{"formula": "trigonal magnesium aluminate (MgAl2O4)", "sg": "No. 156", "case": "(11-20) surface plane, terminated by a half-occupied layer of AlO2 over MgAlO2, from the bulk band edges", "xc": "r2SCAN", "ionization potential [eV]": 7.38}
{"formula": "YSc6Zr", "sg": "P-6m2", "case": "(10-10) surface, ending in 2 Sc over ScZr", "xc": "r2SCAN", "work function [eV]": 3.46}
{"formula": "orthorhombic VTaB3(110) surface", "sg": "No. 63", "case": "terminated by Ta over V", "xc": "r2SCAN", "work function [eV]": 4.40}
{"formula": "monoclinic Ti5La4Si4O22(010) surface", "sg": "No. 12", "case": "terminated by a half-occupied layer of Ti2O12 over La4Ti3Si4O10, from the bulk band edges", "xc": "r²SCAN+U", "ionization potential [eV]": 4.08}